First-principles data

Calculations on pyrochlore La2Hf2O7 (Fd-3m) with DFT-HSE06 yield a theoretical E$_{g}$ of 5.99 eV. Experiment gives La2Hf2O7 (pyrochlore, Fd-3m) an optical gap of 5.55 eV (film, indirect, annealed at 950 C, transmittance Tauc plot).

With DFT-HSE06, we obtain for Sr$_{4}$Na$_{3}$CsCl$_{12}$ (Im$\bar{3}$) a theoretical E$_{g}$ of 6.55 eV.